Computed values

## infinite-layer FeSrO2
r2SCAN+U results
rms displacement along one axis at 298 K (Sr): 0.076 Å
rms displacement along one axis at 298 K (Fe): 0.071 Å
rms displacement along one axis at 298 K (O): 0.089 Å

## Ni3O4 (Cmmm)
r2SCAN+U results
rms displacement along one axis at 0 K (Ni): 0.036 Å
rms displacement along one axis at 0 K (O): 0.050 Å